Calculated properties

Formula	System	Theory	Remark	Result
clean TiN(100) surface	reaction [CHO2]* + Mo(CO)6 → [CHO2]Mo(CO)5* + CO at a full inhibitor layer of HCOOH (bound by HCOOH → CHO2* + ½ H2; 5.6 per nm²), lateral cell area: 1.78 nm²	rev-vdW-DF2//r2SCAN+rVV10	not checked against measurements; from a constrained structure, not a true saddle; its electronic state is in doubt	surface reaction barrier starting from the adsorbed state 1.89 eV
OH-covered m-HfO2(-111) (terminal hydroxyls: 2.3 nm⁻², bridging hydroxyls: 2.3 nm⁻²)	reaction Ru(dmbd)(CO)3 → Ru(dmbd)(CO)2* + CO (Ru(dmbd)(CO)3 = tricarbonyl(2,3-dimethylbutadiene)ruthenium), lateral cell area: 1.31 nm²	ωB97M-V//r2SCAN+rVV10	r2SCAN+rVV10 missed its lab check on barriers	surface reaction barrier starting from the adsorbed state 1.45 eV; saddle-point energy relative to the isolated reactants 0.34 eV